r2SCAN meta-GGA predicts that Sb on Si's site next to Te on Si's site in diamond cubic Si (space group Fd-3m) (net spin 0 μB at charge +1 and 1 μB at charge 0) (remark: it has rearranged away from the named sites; depends on the cell's size; such energies were too low in their lab check) has a vertical defect-to-conduction-band transition energy, initial charge 0 of 0.10 eV, a vertical emission energy for radiative capture of a hole by the defect in charge state 0 of 0.68 eV and a vertical photoionisation energy for hole release from charge state +1 of 0.73 eV.